Task: estimate the PET-OMAD-S (machine-learned potential) result for ClH2Y (P6/mmm, No. 191) (remark: without LO-TO splitting).
Answer: top zone-centre optical mode 1322 cm⁻¹

Task: estimate the PBEsol result for tetragonal GeO2 (remark: without LO-TO splitting).
Answer: top zone-centre optical mode 817 cm⁻¹
When GeO2 (P42/mnm) is measured, the highest zone-centre phonon is 870 cm⁻¹ (rutile, B2g Raman).

Task: estimate the GFN1-xTB (tight binding) result for fluorite-type CoSi2 (Fm-3m, No. 225) (at 15 GPa) (remark: without LO-TO splitting).
Answer: top zone-centre optical mode 405 cm⁻¹

Task: estimate the PET-OMat-S (machine-learned potential) result for CdZn3S3Se (P3m1) (+1.5% biaxial strain in the (0001) plane) (remark: without LO-TO splitting).
Answer: top zone-centre optical mode 317 cm⁻¹

Q: What does SevenNet-l3i5 (machine-learned potential) give for VSiCSn (P3m1) (remark: without LO-TO splitting)?
A: The top zone-centre optical mode is 900 cm⁻¹.

Task: estimate the PET-OMAD-S (machine-learned potential) result for ordered Ge0.125Si0.875 (Cmm2, No. 35) (at 1.5 GPa) (remark: without LO-TO splitting).
Answer: top zone-centre optical mode 518 cm⁻¹

Task: estimate the PBEsol result for ClSc3Si2 (P-3m1, No. 164) (remark: without LO-TO splitting).
Answer: top zone-centre optical mode 366 cm⁻¹

Task: estimate the AM05 result for Ca2O6SnTi (P4/mmm, No. 123) (remark: without LO-TO splitting).
Answer: top zone-centre optical mode 806 cm⁻¹